Simulation summary

| formula | symmetry | case | theory | remark | result |
|---|---|---|---|---|---|
| Pca21-phase ZrO₂ doped with 6.25% La and 6.25% Ga (cation-site basis) and containing 3.12% compensating O vacancies (O-site basis) | - | fully relaxed, one Zr₂₈La₂Ga₂O₆₂ special quasirandom structure (SQS), single-domain, x_1 along the long axis and x_3 along P, with P referenced to fluorite | DFT-r2SCAN | not checked against measurements; the polar phase is strongly distorted | stiffness tensor element c44 51 GPa; stiffness tensor element c55 38 GPa; stiffness tensor element c66 63 GPa |
| polar o-ZrO₂ with 6.25% of the cations replaced by Al and 1.56% of the O sites left vacant as compensation | - | (111) film, 0% biaxial strain, one Zr₃₀Al₂O₆₃ SQS | DFT (LDA) | not checked against measurements | unit-cell edge length a 5.191 Å; b-axis length 5.004 Å; c lattice parameter 5.006 Å |
| amorphous InGaZnO_x (In/Ga/Zn molar ratio 1/3/6) | - | Ga atom (neighbours O at 1.78, 1.78 and 1.86 Å; nearest metal Zn at 3.03 Å; 1.82 Å from the defect) with the most spin in its sphere at an O vacancy (charge +1; the missing O was bonded to 1 Ga and 3 Zn; nearest metals Ga at 1.8 Å, Zn at 1.9 Å, Zn at 2.1 Å, Zn at 2.6 Å and Zn at 3.3 Å) | HSE06 on r2SCAN geometries | not checked against measurements; a learned potential made the glass; this method's Ga and In couplings were 30 to 70% too small in two measured radicals; the isotropic part lacks core polarization; this form is never the stable one in HSE06 | isotropic hyperfine coupling a_iso of gallium-69 579 MHz; principal hyperfine parameter A_ii(⁶⁹Ga), smallest by absolute value 534 MHz; intermediate-magnitude principal value of the ⁶⁹Ga hyperfine tensor 539 MHz; ⁶⁹Ga hyperfine tensor eigenvalue of greatest magnitude 663 MHz |
| reaction hfac* + O* → CF3C(O)CC(CF3)O* + OH* on Rh(211) | - | hfac: hexafluoroacetylacetonate | harmonic transition-state theory on RPBE//rev-vdW-DF2 | the barrier may be too low, as DFT didn't follow the whole path | log10 of the forward rate constant in site⁻¹ s⁻¹ at 200 °C and unit coverages 5.1; log10 of the forward rate constant in site⁻¹ s⁻¹ at 300 °C and unit coverages 6.6; log10 of the forward rate constant in site⁻¹ s⁻¹ at 400 °C and unit coverages 7.7; log10 of the backward rate constant in site⁻¹ s⁻¹ at 300 °C and unit coverages 10.0 |
| amorphous Si3N4 with 4.3 NH2 and 4.3 NH per nm² | - | surface N atom (bonded to Si, and to Mo of the adsorbate; 0.6 Å below the adsorbate-free surface's top heavy atom) beside reacted MoF6 (split into F5Mo (on N) and F (on Si)), coverage 0.86 per nm² | r2SCAN ΔSCF on r2SCAN+rVV10 geometries | its lab check passed, but had no case like this; one small patch, and a learned potential made the glass; the surface is metastable, as it has a lower form; other products may be lower; less sure, as electrons probably drifted into a level that the hole pulls down | nitrogen 1s ionisation energy referred to the adsorbate-free surface's vacuum level after calibration against a single measured line 401.43 eV; N 1s core-level shift with respect to the substrate line 0.42 eV; final-state (screening) contribution to the N 1s binding energy shift from the substrate line -0.37 eV |
| m-Hf₀.₅Zr₀.₅O₂ (space group P21/c) with substitutional Al at 12.5% and Ge at 6.25% of cation sites plus charge-compensating vacancies at 3.12% of O sites | - | fully relaxed Hf₁₃Zr₁₃Al₄Ge₂O₆₂ supercell, one special quasi-random structure | DFT (LDA) | not checked against measurements | theoretical electronic band gap (counting any defect levels) 3.26 eV |
| gas-phase electron-impact dissociative ionization e + CH₂FCH=CH₂ → CHFCHCH₂⁺ + H + 2e | - | parent molecule: 3-fluoropropene | CCSD(T)//ωB97X-D3(BJ) | - | 0 K thermochemical threshold energy 11.47 eV |
| individual V atom on a free-standing 1H-MoS₂ membrane with a single-atom Mo vacancy | - | - | RPBE on r2SCAN+rVV10 geometries | not checked against measurements; a trap on the path costs more to leave; leaving the opening costs more | through-sheet diffusion barrier from where the atom lands 0.00 eV |
| CHOH adsorbed on Si/Ti-terminated Ti5Si3(0001) | - | - | optB88-vdW//rev-vdW-DF2 | the same calculation in rev-vdW-DF2 missed its lab check; the program warned about an electronic state | ΔE_f (vs. CH₄(g), H₂O(g), H₂(g)) 0.33 eV |
| Ru(0001)/Ti(0001) coincidence interface with a solute Co atom | - | 1 solute per 1.01 nm², 16:13 surface unit cell match, twist angle 13.9°, Ti strain 2.2% and 2.2% | DFT-r2SCAN | this method missed its lab check; an idealized interface, with no sites tried inside the Ti; the conductor would break within itself first | Rice-Wang ΔW_sep per solute, solute retained on the cleaved Ti surface (< 0 embrittling) 0.53 eV; Δ(2γ_int), solute on the Ti fracture surface 0.08 J/m2 |
| zinc-blende GaAs | F4̄3m, #216 | P at the Ga position (P_{Ga}), charge +1, spin 1/2, about C3v symmetry, nucleus: Ga with 4 As at 2.45 to 2.46 Å, 6.16 Å from the atom with the most spin, mean of 6 alike | DFT-HSE06 | the isotropic part lacks core polarization | ⁶⁹Ga isotropic hyperfine coupling 44.9 MHz; dipolar hyperfine coupling T(⁶⁹Ga) (A∥ = A_iso + 2T) 1.36 MHz |
| an O vacancy holding two H in amorphous In-Ga oxide (In:Ga = 2:1) | - | - | DFT-HSE06 | a learned potential made the glass; not checked against measurements; the RPA puts such levels lower in energy | SD of the (+2/0) CTL over sites 0.16 eV; SD of the (+2/0) CTL over sites, with any downhill hop taken in both charge states 0.19 eV |
| AuAl2 | Fm-3m | Au-Al divacancy | DFT-r2SCAN | this method missed its lab check on diffusion in compounds; a lower path may exist | migration energy 1.16 eV; activation energy for diffusion (formation + migration), stoichiometric crystal at 300 °C 4.68 eV |
| LaPtAl | Pnma, #62 | r2SCAN-relaxed structure, b < a < c | PBEsol + Boltzmann transport with a constant mean free path | not checked against measurements | Δρ_⊥/ρ_0 (orbital, averaged over three axes, Bλ = 100 T·nm) 3.7 %; Δρ_⊥/ρ_0 (orbital, averaged over three axes, Bλ = 1000 T·nm) 89 %; relative resistivity change from orbital motion in a longitudinal magnetic field, averaged over three axes at Bℓ = 100 T nm 1.9 %; relative resistivity change from orbital motion in a longitudinal magnetic field, averaged over three axes at Bℓ = 1000 T nm 31 % |
| LaIr3B2 | P6/mmm | r2SCAN structure | DFT-PBEsol | - | G/A (ballistic) across (0001) 0.614 ×10¹⁵ S/m²; G/A (ballistic) across (101̄0) 0.367 ×10¹⁵ S/m²; G/A (ballistic) across (112̄0) 0.369 ×10¹⁵ S/m²; G/A (ballistic) across (101̄1) 0.565 ×10¹⁵ S/m² |
| interstitially incorporated K in amorphous CaMgSi₂O₆ | - | charge state q = 0, arithmetic mean over cells | DFT-r2SCAN | a learned potential made the glass; charge or spin leaves the guest in some cells | Bader net charge q_B of K at the top of the migration barrier 0.81 e; total magnetic moment at the transition state of migration 1 μB; NN distance of K (migration transition state, TS) 2.38 Å; saddle-point strain energy of the amorphous network during migration 2.62 eV |
| ZrP | Fm3̄m, #225 | - | r2SCAN + SOC | not checked against measurements | G/A (ballistic) across (001) 0.697 ×10¹⁵ S/m²; G/A (ballistic) across (110) 0.793 ×10¹⁵ S/m²; G/A (ballistic) across (111) 0.835 ×10¹⁵ S/m²; direction-averaged specific Sharvin conductance 0.788 ×10¹⁵ S/m² |
| (101̄0) 180° domain wall in wurtzite Al₀.₅₀₀Mg₀.₂₅₀Ti₀.₂₅₀N | - | IDB*-type inversion domain wall (zigzag), one random occupation of a 216-site cell | r2SCAN+rVV10 | - | lattice parameter a of a single domain 3.234 Å; lattice parameter c of a single domain 4.982 Å |
| amorphous Al2O3 with 7.2 OH per nm² | - | MoCl5 adsorbed on a full inhibitor layer of hexanethiol (bound by HexSH + OH* → C6H13S* + H2O; 4.5 per nm²), 1.11 nm² cell, gas at 10 Pa | transition-state theory on HSE06-D3(BJ)//r2SCAN+rVV10 | not checked against measurements; its electronic state is in doubt; one patch of a glass that a learned potential made; the adsorbed precursor has a lower state, perhaps behind a barrier; the slab has a lower form; with estimated vibrations | lg θ_eq for molecular adsorption at 400 °C, with no reactions considered -9.3 |
| monoclinic HfO₂ | P2₁/c, #14 | N–H complex (N_{O}–Hᵢ), 3-fold Hf-coordinated O site, mean distance 2.08 Å, total magnetic moment 0 μB for q = +2 and 1 μB for q = +1 | HSE06 + one-dimensional multiphonon theory | a lower electronic state was found; one charge is never the lowest (negative U); the carrier changes its orbital on the way; one vibration describes it poorly; the host also self-traps holes; such values missed their lab check badly, and real capture can be far faster | direct multiphonon-emission cross section for valence-band hole capture at 300 K, q = +1 2.2e-21 cm²; direct multiphonon-emission cross section for valence-band hole capture at 150 K, q = +1 3.3e-24 cm²; direct multiphonon-emission cross section for valence-band hole capture at 450 K, q = +1 4.8e-20 cm²; nonradiative hole capture coefficient at 300 K, direct multiphonon emission, for a centre initially in charge state +1 1.5e-14 cm³/s; E_a of the hole-capture cross-section σ_p(T) around 300 K (initial charge state q = +1) 0.22 eV |
| aqueous cleavage of the B-O bond of B(OH)2-OPO(OH)2 (a cluster model of borophosphosilicate glass) by OH⁻ | - | microsolvated by 3 extra waters, 1 mol/L etchant, associative route | LC-ωPBE-D3(BJ)/SMD//B3LYP-D4 | this method missed its lab check; the change with temperature is unreliable | lg(k/s⁻¹) per bond from Eyring theory at 80 °C and c(etchant) = 1 mol/L 8.8 |
| the aqueous cleavage of the Si-O bond of Si(CH3)2(OH)-OSiH3 (a cluster model of a low-k organosilicate) by H3PO4 | - | 3 further explicit waters, etchant at 1 mol/L, direct path with no adduct | ωB97M-V/SMD//B3LYP-D4 | this method missed its lab check | electronic energy change on forming the reactant complex from the isolated reactants -46.3 kJ mol⁻¹; electronic energy of the transition state relative to the separated reactants (Si-O forms, Si-O breaks and 2 H transfers) 30.3 kJ/mol; E_elec(PC) rel. to isolated reactants -45.4 kJ mol⁻¹ |
| the reaction CHCHCHCHC* + O* → CHCHCCHC* + OH* on Co(0001) | - | - | rev-vdW-DF2 | - | transition-state C–H bond length for the bond being broken 1.46 Å; H-O separation at the saddle point for the nascent bond 1.26 Å; imaginary frequency of the transition state (magnitude, rigid slab) 1481 cm^-1; q_ads(TS), net Bader charge -1.94 e; zero-point energy correction to the forward activation energy -0.17 eV |
| gas-phase dissociation SiMe2(OMe)⁻ → SiMe2⁻ + OCH3 | - | - | ωB97M-V//ωB97X-D3(BJ) | not checked against measurements | dissociation energy D_0 4.30 eV |